Computed values

* wurtzite gallium nitride (P6₃mc, No. 186), gallium-site palladium (PdGa), neutral defect with 3 unpaired electrons: PBEsol minimum principal value of the onsite force-constant tensor Φii of the palladium atom 10.4 eV/Å², middle eigenvalue of the on-site force-constant matrix of Pd 10.4 eV/Å², on-site force constant of Pd along the stiffest direction 11.0 eV/Å²